C11b WSi2 with Mo substituted on Si sites at the (112)[1-10] symmetric tilt grain boundary (one solute atom per 0.82 nm²) was studied in RPBE (remark: not checked against measurements; the solute relaxes over 1 Å off that site), where its segregation energy at the most stable site, relative to a substitutional site in bulk WSi2 (negative = favorable segregation) equals -2.65 eV. Within DFT (r2SCAN), W substituting for Si at the coincidence interface of tetragonal WSi2(110) with Ta-terminated WC-type TaN(0001) (substituting on the most compressed Si site, one antisite atom per 0.71 nm², matched at 4:9 surface cells, rotated by 0.2°, TaN strained by 3.1% and 2.3%) (remark: not checked against measurements; an idealized interface, with no sites tried inside the TaN) is found to have a solute segregation energy, referenced to a substitutional site in bulk WSi2 (negative values favour segregation) of -0.27 eV.